{"compound": "Pt2In3", "space_group": "P-3m1, #164", "method": "r2SCAN+rVV10", "volume [Å³ per atom]": 20}
{"compound": "W4Ni2Rh3Ir7", "space_group": "Pm, #6", "method": "r²SCAN", "volume [Å³ per atom]": 14}
{"compound": "Ag2Au3Sc5O10", "space_group": "C2/m", "method": "r²SCAN", "volume [Å³ per atom]": 14}
{"compound": "Na4GaVN4", "space_group": "I222, #23", "method": "r²SCAN", "volume [Å³ per atom]": 13}